Computed values

Cd$_4$HgSTe$_4$ (Imm2)
functional: DFT-LDA
ΔE$_{mix}$ vs. Imm2 Hg$_5$STe$_4$ and Imm2 Cd$_5$STe$_4$: 10.10 meV per atom